compound & space group & case & method & remark & result \\
\hline
180° polarization domain wall on (31-40) in wurtzite-structure ZnO & - & IDB* with kinks 3.5 u.c. apart, migration step = shift of the existing kinks, +1% biaxial strain ⊥ c & PBEsol & not checked against measurements & domain wall formation energy (DWE) 166.5 mJ/m²; areal energy barrier for rigid domain-wall motion by one step 55.1 mJ/m²; polarization change from one side of the DW to the other 162.2 μC/cm2 \\
reaction Ti(NH2)CpCl* → Ti(NH2)(Cp)* + Cl* on N/Ti-terminated TiN(100) & - & - & harmonic transition-state theory on rev-vdW-DF2 & this method missed its lab check on barriers & base-10 logarithm of the forward reaction rate constant in s⁻¹ at 200 °C 4.2; base-10 logarithm of the forward reaction rate constant in s⁻¹ at 300 °C 5.7; base-10 logarithm of the forward reaction rate constant in s⁻¹ at 400 °C 6.8; log10 of the reverse reaction rate per site in s⁻¹ at unit coverages and 300 °C 11.5 \\
H interstitial in amorphous In-Ga-Zn-O (In:Ga:Zn = 1:1:2) & - & 162-atom supercell, sample 1, EF at the CBM, referenced to ½H2 & HSE06 (relaxed in HSE06) & a learned potential made the glass; not checked against measurements; includes a lasting rearrangement of the glass & E_form at the most stable site (OH beside 2 trapped e⁻, q = -1) -0.15 eV \\
dissociation of adsorbed W(OH) into WO* and H* on Si-terminated t-WSi2(112) (tetragonal) & - & - & rev-vdW-DF2 & this method puts whole depositions too far uphill & reaction energy E_rxn, non-interacting separate adsorbates -0.45 eV \\
a Ga dangling bond (backed by two As and one O) with added F near the interface of Al2O3 on cation-terminated In0.5Ga0.5As(001) & - & 0.3 Å into the In0.5Ga0.5As from interface 2, the lower cation-terminated (001) face of In0.5Ga0.5As against Al2O3 & HSE06 & one site in one model; the site was built around H, so may be tight; a lower structure may be missing; the passivant also bonds to other atoms; not checked against measurements & binding energy (positive if bound) relative to interstitial F 6.6 Å into the In0.5Ga0.5As (Fermi level at the VBM of In0.5Ga0.5As) 1.59 eV; binding energy (positive if bound) relative to interstitial F 6.6 Å into the In0.5Ga0.5As (Fermi level at mid-gap of In0.5Ga0.5As) 1.74 eV; binding energy (positive if bound) relative to interstitial F 6.6 Å into the In0.5Ga0.5As (Fermi level at the CBM of In0.5Ga0.5As) 1.74 eV \\
layered Ruddlesden-Popper perovskite Ba2SnO4 & - & sp. gr. I4/mmm, zero external stress, indexed on the ideal Ruddlesden-Popper cell, b ≥ a & PBEsol on r2SCAN+rVV10 geometries & this method missed its lab check & ε∞ along a 4.35; bb component of the electronic dielectric tensor 4.35; ε∞ (E ∥ c) 4.47 \\
gas-phase reaction HiPr-amd → CH3CH(CH3)NC(CH3)NC(CH3)CH3 + H2 & - & HiPr-amd: N,N'-diisopropylacetamidine & PBE0-D3(BJ) & not checked against measurements & ΔH_298K of reaction 113.3 kJ mol⁻¹; ΔrS at 298 K, 1 bar 126 J/(mol K) \\
monoclinic HfO2 & P21/c & F on O's site next to N on O's site, charge +1, spin 1/2, on the O site with 3 Hf at a mean 2.08 Å and the O site with 3 Hf at a mean 2.08 Å, about C1 symmetry, nucleus: N with 3 Hf at 2.10 to 2.18 Å, part of the defect and with the most spin & DD-PBE0 on HSE06 geometries & this charge is never the stable one & ¹⁴N Fermi contact hyperfine constant 15.8 MHz; dipolar hyperfine coupling T of ¹⁴N (A∥ = A_iso + 2T) 36.0 MHz; ¹⁴N nuclear quadrupole coupling constant 6.65 MHz; Voronoi spin population of the atom 0.842 electrons \\
Ca2MgPt2 & Immm, #71 & - & RPBE & not checked against measurements & G/A (ballistic) across (111) 0.520 ×10¹⁵ S/m²; ballistic conductance per area, mean over all planes 0.492 ×10¹⁵ S/m² \\
a-Si3N4 surface bearing 4.3 NH2 groups and 4.3 NH groups per nm² & - & reaction C11H19O2* + H* → Hthd at a full inhibitor layer of 2,2,6,6-tetramethyl-3,5-heptanedione (enol) (bound by Hthd + NH2* → C11H19O2* + NH3; 1.7 per nm²), cell footprint 1.16 nm² & optB88-vdW//r2SCAN+rVV10 & r2SCAN+rVV10 missed its lab check on layers' densities and losses; its edge-sharing tetrahedra may be unusually reactive; one patch of a glass that a learned potential made; the slab has a lower form & ΔE_rxn to the separated products 4.15 eV \\
Ta3N5 & Cmcm & Si on N's site, on the 8f site with 4 Ta neighbours at a mean 2.12 Å, with chemical potentials relative to the elements of -1.62 eV for Si and -1.02 eV for N & r2SCAN with HSE06 band edges & an unsure finite-size correction; not checked against measurements & defect formation energy of the +6 charge state for EF at the valence band edge -5.77 eV \\
gaseous Mo(MeCp)(CO)2 & - & name: dicarbonyl(methylcyclopentadienyl)molybdenum & binary-encounter-Bethe (BEB) theory on Hartree-Fock orbitals with an ωB97M-V threshold & not checked against measurements; its ionization threshold is unsure; Hartree-Fock's electronic state may differ from DFT's & 50 eV total electron ionisation (EI) cross-section 21.9 Å²; 70 eV total electron ionisation (EI) cross-section 23.5 Å²; 100 eV total electron ionisation (EI) cross-section 23.2 Å²; 200 eV total electron ionisation (EI) cross-section 18.8 Å²; 500 eV total electron ionisation (EI) cross-section 11.2 Å²; 1000 eV total electron ionisation (EI) cross-section 6.87 Å² \\